DFT results

surface-bound Al(C2H5)3I on aluminum-terminated Al3Ta(110) by rev-vdW-DF2 -> nearest surface Al distance from adsorbate I 2.75 Å, length of the longest Al-C bond within the adsorbed species 2.03 Å, maximum C–C bond distance in the adsorbate 1.54 Å, Al-I bond length of the adsorbed species 2.85 Å
4H-CSi, barium substitutional on silicon (BaSi), 4H phase, silicon k position, q = -2, 1×10²⁶ defects/m³, orientation-averaged, no scattering by free electrons or holes by PBEsol (partly with r2SCAN force constants) + T-matrix and Boltzmann transport (remark: the same calculation in r2SCAN missed its lab check on dopants that give free carriers; the defect's scattering is probably a little low; from a small supercell, whose images affect the defect strongly) -> lattice contribution to the thermal conductivity at 200 K 158 W m⁻¹ K⁻¹, lattice contribution to the thermal conductivity at 400 K 96.3 W m⁻¹ K⁻¹, lattice contribution to the thermal conductivity at 600 K 72.7 W m⁻¹ K⁻¹
Al7BN8 (Cm), interstitial As, an ordered alloy by r2SCAN with HSE06 band edges (remark: a lower state may be missing; an unsure finite-size correction; the host's gap may be too narrow) -> (3+/2+) level relative to the valence band maximum 2.10 eV, (3+/2+) level's depth below the conduction band minimum 2.99 eV
amorphous SiO2 with 4.1 OH per nm², reaction [C5H9O2]* + Hf(NMe2)4 → NMe2* + [C5H9O2]Hf(NMe2)3 (Hf(NMe2)4 = tetrakis(dimethylamido)hafnium) at a full inhibitor layer of pivalic acid (bound by tBuCOOH + OH* → C5H9O2* + H2O; 2.8 per nm²), 1.45 nm² cell, gas at 10 Pa by transition-state theory on optB88-vdW//r2SCAN+rVV10 (remark: not checked against measurements; an unconfirmed saddle; one patch of a glass that a learned potential made; the slab has a lower form; with estimated vibrations) -> log10(k/s⁻¹) from the adsorbed state at 250 °C -9.8
Σ77 (8-23)[11-2] symmetric tilt grain boundary in CsCl-type IrAl by LAK + Landauer transport (remark: the same calculation in r2SCAN missed its lab check on pure metals' clean boundaries; may not be converged) -> AR 7.63 fΩ m², mean electron reflectivity 68.3 %, ballistic Landauer conductance per unit area 0.08955 ×10¹⁵ S/m²
bare Ru(0001), band of the antisymmetric N-H stretch of NH2 bonded to two Ru (one mode per cell) at the reacting site after the step NH3 → NH2* + H* (NH3 dissociates at a bond to H), 1.0 nm² cell by DFT-PBEsol (remark: such values missed their lab check in r2SCAN+rVV10; the product may have lower forms) -> ω_harm 3410 cm⁻¹
a-In–Ga–Zn–O with cation ratio In:Ga:Zn = 3:2:1, In atom (neighbours O at 2.09, 2.13, 2.15, 2.18 and 2.19 Å; nearest metal In at 3.24 Å; 2.34 Å from the defect) at an O vacancy (charge +1; the missing O was bonded to 3 In; nearest metals In at 2.1 Å, In at 2.2 Å, In at 2.3 Å, Ga at 3.0 Å and Ga at 3.4 Å) by HSE06 on r2SCAN geometries (remark: not checked against measurements; a learned potential made the glass; it may ionize in a larger cell; this method's Ga and In couplings were 30 to 70% too small in two measured radicals; the isotropic part lacks core polarization; this form is never the stable one in HSE06) -> a_iso(¹¹⁵In) 180 MHz, principal ¹¹⁵In hyperfine coupling constant of least magnitude 169 MHz, ¹¹⁵In A-tensor principal value (middle by absolute value) 172 MHz, principal ¹¹⁵In hyperfine coupling constant of greatest magnitude 199 MHz
Al at the Σ3 (110) twist grain boundary in bcc Mo, substituting for Mo, 1.19 solute atoms per nm² by LAK + Landauer transport (remark: the same calculation in r2SCAN missed its lab check on pure metals' clean boundaries; the solute hardly binds there; the solute's site lies off the boundary plane; may not be converged) -> segregation-induced change in GB specific resistance 0.146 fΩ m², AR 0.938 fΩ m², mean electron reflectivity 51.1 %, ballistic Landauer conductance per unit area 0.5442 ×10¹⁵ S/m²
fluorinated monoclinic ZrO2(001), with 7.5 bridging F per nm², etch step *ZrF2 + HF(g) → *ZrF2-F + H (on 1 O) (HF splitting its H-F bond), 1.07 nm² cell by r2SCAN+rVV10 -> bond distance of the new Zr–F bond in the final state 1.93 Å
a-In–Ga–Zn–O with cation ratio In:Ga:Zn = 1:3:2, In atom (neighbours O at 2.04, 2.05, 2.09 and 2.09 Å; nearest metal Ga at 2.83 Å; 4.62 Å from the defect) at an O vacancy holding one H (charge 0; as H on metal; the missing O was bonded to 2 Ga and 1 Zn; nearest metals Ga at 1.7 Å, Zn at 2.0 Å, Ga at 2.8 Å, Ga at 3.3 Å and Ga at 3.3 Å) by LAK on r2SCAN geometries (remark: not checked against measurements; a learned potential made the glass; it may ionize in a larger cell; the isotropic part lacks core polarization; this form is never the stable one in HSE06) -> a_iso(¹¹⁵In) 174 MHz, principal ¹¹⁵In hyperfine coupling constant of least magnitude 159 MHz, ¹¹⁵In A-tensor principal value (middle by absolute value) 165 MHz, principal ¹¹⁵In hyperfine coupling constant of greatest magnitude 200 MHz
Ga2O3 (amorphous), O atom (bonded to 3 Ga; 2.98 Å from the defect) at an O vacancy (charge 0; the missing O was bonded to 3 Ga; nearest metals Ga at 1.3 Å, Ga at 1.7 Å, Ga at 2.4 Å, Ga at 3.3 Å and Ga at 3.7 Å) by DFT (r2SCAN) (remark: such values missed their lab check; a learned potential made the glass) -> oxygen-17 quadrupolar coupling C_Q 6.06 MHz, quadrupole asymmetry parameter η 0.05
bare, unpassivated (110) RuAl, surface Ru atom (bonded to 6 Al and 4 Ru, and to Cl of the adsorbate; 0.2 Å above the adsorbate-free surface's top heavy atom; one of 4 alike) beside intact adsorbed TaCl5, θ = 1.00 nm⁻² by RPBE ΔSCF on r2SCAN+rVV10 geometries (remark: its lab check passed, but had no case like this; its calibration, in a metal, may not carry over; at best metastable, as a reacted form is lower) -> Ru 3d5/2 BE (vs. EF, one-point calibration to experiment) 278.96 eV
ceria (CeO2), hydrogen substitutional on oxygen (HO), Δμi = 0 for all elements, relative to the elemental phases by rev-vdW-DF2 with HSE06 band edges (remark: not checked against measurements) -> defect formation enthalpy with the Fermi energy at midgap 1.90 eV, equilibrium charge state for a mid-gap Fermi level 3 e
(0001) face of beta-Si3N4 bearing 6.0 chlorine atoms and 6.0 NH groups per square nanometer, etch step (*N)2(*NH)SiCl + HF(g) → (*N)2(*NH)SiF + HCl(g) (HF replacing Cl), simulation cell of 1.50 nm² by r2SCAN+rVV10 -> Si-F distance at the transition state (a bond that the reaction forms) 2.12 Å, Cl-H distance at the transition state (a bond that the reaction forms) 1.68 Å, fluorine–hydrogen separation in the transition state for the bond that breaks 1.02 Å, silicon–chlorine separation in the transition state for the bond that breaks 2.89 Å, lower bound for the imaginary wavenumber at the transition state 211 cm⁻¹
the gas-phase dissociative electron attachment e⁻ + EtOH → OEt + H⁻, parent molecule: ethanol by B2GP-PLYP-D3(BJ)//ωB97X-D3(BJ) (remark: not checked against measurements; a structure keeps a stray imaginary mode) -> thermodynamic threshold energy at 0 K 3.80 eV
InGaZnO4 (amorphous, low density, 5.53 g/cm³), H atom (neighbours In at 1.86 Å (which has 4 O), In at 2.34 Å (5 O); nearest O at 2.83 and 2.90 Å) at interstitial H (charge -1; as H on metal; nearest metals In at 1.9 Å, In at 2.3 Å, Ga at 3.2 Å, In at 3.2 Å and In at 3.3 Å) by LAK on r2SCAN geometries (remark: such values missed their lab check, which had only other elements; a learned potential made the glass; usually not the lowest form at this charge) -> ²H quadrupolar coupling constant (C_Q) 0.050 MHz, quadrupole asymmetry parameter η 0.13